Task: estimate the HSE06 on r²SCAN geometries result for an O atom (bonded to 3 In and 1 Zn; 4.00 Å from the defect) at interstitial H (charge -1; as a hydroxyl; nearest metals In at 2.6 Å, In at 2.6 Å, Ga at 2.7 Å, Ga at 2.8 Å and In at 2.8 Å) in low-density a-InGaZnO₄ (ρ = 5.24 g/cm³) (remark: such values missed their lab check; a learned potential made the glass; metals trap two of the electrons, and in HSE06 such forms are almost never as stable as charge +1).
Answer: quadrupole coupling C_Q of ¹⁷O -2.86 MHz